First-principles data

formula, symmetry, system, functional, calculated lowest direct band-gap energy E_dir [eV]
ZrSiO4, F-43m, "-1.5% biaxial strain in the (110) plane, other dimensions held", B3LYP, 6.688